DFT results

1. S adatom on Rh(111): PBEsol (remark: not checked against measurements) adsorption energy from the free atom (negative if bound) -6.028 eV
2. single sulfur adatom on bare TiN(111) ending in Ti: RPBE (remark: not checked against measurements; the program warned about an electronic state; the slab's magnetism may be an artefact) adsorption energy from the free atom (negative if bound) -6.272 eV
3. isolated Rh adatom on siloxane-terminated α-quartz SiO<sub>2</sub>(0001): rev-vdW-DF2 (remark: the same calculation in r2SCAN+rVV10 missed its lab check on metal adatoms; the adatom is metastable, as it's lower once it enters or rearranges the surface; functionals disagree on its spin) adsorption energy from the free atom (negative if bound) -0.491 eV
4. one W atom adsorbed on two Pt monolayers grown pseudomorphically on Ir(111): RPBE (remark: the same calculation in r2SCAN+rVV10 missed its lab check on metal adatoms; the added element's arrangement is assumed) adsorption energy from the free atom (negative if bound) -4.893 eV
5. single Ag adatom on clean RuO<sub>2</sub>(110): RPBE (remark: the same calculation in r2SCAN+rVV10 missed its lab check on metal adatoms; the slab's magnetism may be an artefact) adsorption energy from the free atom (negative if bound) -1.008 eV
6. V monomer on monolayer WSe<sub>2</sub>: PBEsol (remark: the same calculation in r2SCAN+rVV10 missed its lab check on metal adatoms; a closer site of lower spin may have been missed) adsorption energy from the free atom (negative if bound) -2.053 eV
7. one Ir atom adsorbed on the Ag(111) slab with an applied equibiaxial tensile strain of 3%: r²SCAN+rVV10 (remark: this method missed its lab check on metal adatoms; functionals disagree on its spin) adsorption energy from the free atom (negative if bound) -3.366 eV
8. individual platinum atom adsorbed on the (0001) surface of ruthenium under an equibiaxial compressive strain of 3%: RPBE (remark: the same calculation in r2SCAN+rVV10 missed its lab check on metal adatoms) adsorption energy from the free atom (negative if bound) -4.531 eV
9. a single W adatom on monolayer 1T-PtS2: HSE06+D3(BJ)//r²SCAN+rVV10 (remark: the same calculation in r2SCAN+rVV10 missed its lab check on metal adatoms; the adatom is metastable, as it's lower once it enters or rearranges the surface) adsorption energy from the free atom (negative if bound) -3.795 eV
10. Mn adatom on Mg(0001): PBEsol (remark: the same calculation in r2SCAN+rVV10 missed its lab check on metal adatoms) adsorption energy from the free atom (negative if bound) -1.751 eV
11. a single Cu adatom on one layer of pseudomorphic Ru on Pt(111): r²SCAN+rVV10 (remark: this method missed its lab check on metal adatoms; the slab's magnetism may be an artefact; the added element's arrangement is assumed) adsorption energy from the free atom (negative if bound) -3.956 eV
12. isolated Hf adatom on clean β-Mo<sub>2</sub>N(001): r²SCAN+rVV10 (remark: this method missed its lab check on metal adatoms; the slab's magnetism may be an artefact) adsorption energy from the free atom (negative if bound) -5.786 eV
13. a single H adatom on Al(100): r²SCAN+rVV10 (remark: not checked against measurements) adsorption energy from the free atom (negative if bound) -2.295 eV
14. adsorbed Rh monomer on clean HfO<sub>2</sub>(-111) (monoclinic phase): PBEsol (remark: the same calculation in r2SCAN+rVV10 missed its lab check on metal adatoms; the adatom is metastable, as it's lower once it enters or rearranges the surface) adsorption energy from the free atom (negative if bound) -3.504 eV
15. single W adatom on Ru-substituted Ta(110) (Ru in 1/4 of the top layer): PBEsol (remark: the same calculation in r2SCAN+rVV10 missed its lab check on metal adatoms; the added element's arrangement is assumed) adsorption energy from the free atom (negative if bound) -7.331 eV
16. individual Y adatom on the bare Ta-terminated (0001) face of θ-phase TaN: RPBE (remark: the same calculation in r2SCAN+rVV10 missed its lab check on metal adatoms) adsorption energy from the free atom (negative if bound) -4.768 eV
17. Sb/W<sub>2</sub>N(001) (single adatom, clean surface, tetragonal β-Mo<sub>2</sub>N structure type): rev-vdW-DF2 (remark: not checked against measurements; the surface is metastable, as it has a lower form) adsorption energy from the free atom (negative if bound) -4.974 eV
18. one Pt adatom on 4H-polytype SiC(0001) with every top Si capped by one H: PBEsol (remark: the same calculation in r2SCAN+rVV10 missed its lab check on metal adatoms; it has partly or wholly broken a bond of the surface) adsorption energy from the free atom (negative if bound) -4.767 eV
19. a single Pt adatom on monolayer 1T-PtSe2: HSE06+D3(BJ)//r²SCAN+rVV10 (remark: the same calculation in r2SCAN+rVV10 missed its lab check on metal adatoms) adsorption energy from the free atom (negative if bound) -2.910 eV
20. In adatom on Pd(111): r²SCAN+rVV10 (remark: this method missed its lab check on metal adatoms; the slab's magnetism may be an artefact) adsorption energy from the free atom (negative if bound) -4.030 eV
21. Pt adatom on Mo(211): PBEsol (remark: the same calculation in r2SCAN+rVV10 missed its lab check on metal adatoms) adsorption energy from the free atom (negative if bound) -7.271 eV
22. lone Bi adatom on otherwise adsorbate-free α-Al<sub>2</sub>O<sub>3</sub>(0001): PBEsol (remark: the same calculation in r2SCAN+rVV10 missed its lab check on metal adatoms) adsorption energy from the free atom (negative if bound) -1.000 eV
23. a single Mg adatom on Au(100): PBEsol (remark: the same calculation in r2SCAN+rVV10 missed its lab check on metal adatoms) adsorption energy from the free atom (negative if bound) -2.692 eV
24. single H adatom on clean InP(110): HSE06+D3(BJ)//r²SCAN+rVV10 (remark: not checked against measurements) adsorption energy from the free atom (negative if bound) -1.988 eV